First-principles data

r²SCAN+rVV10 run on otherwise hydrogen-terminated Ge(001) 2x1 surface, reaction AsH2* + H* → AsH* + H2(g) (elimination from an adsorbed fragment; the group's H leaves with the other site's H) at the two atoms of one dimer (Ge-AsH2 and Ge-H), surface supercell of 2.56 nm² (remark: not checked against measurements) finished: forward activation energy = 1.74 eV, maximum uphill energy along the full pathway through desorption, from any state to any later one = 1.74 eV
rev-vdW-DF2//r²SCAN+rVV10 run on α-cristobalite SiO2(101) with 4.9 single silanols per nm², reaction O-Zr(NMe2)3* + H2S → O-Zr(NMe2)2(SH)* + HNMe2 (co-reactant's ligand exchange; following O-H* + Zr(NMe2)4 → O-Zr(NMe2)3* + HNMe2; the grafted Zr is bonded to one O and one OH of the surface), 1.63 nm² cell (remark: r2SCAN+rVV10 missed its lab check on barriers; the starting surface has a lower form) finished: reaction barrier with respect to the adsorbed initial state = 0.27 eV, barrier height measured from the separated reactants = -0.24 eV, backward activation energy from the adsorbed product complex = 0.76 eV, maximum rise in energy from any state to a later one on the full reaction and desorption profile = 0.94 eV
r²SCAN+rVV10 run on Si(110), with one H on each top Si atom, etch step (*Si)(*SiH)2Si• + ClF3(g) → (*Si)(*SiH)2SiF + ClF2(g) (the dangling bond taking F from ClF3), 1.25 nm² cell (remark: this method missed its lab check on barriers; no saddle was found; semilocal DFT tends to lower or remove radicals' barriers) finished: E_act (measured from the beginning of the reaction pathway) = 0.00 eV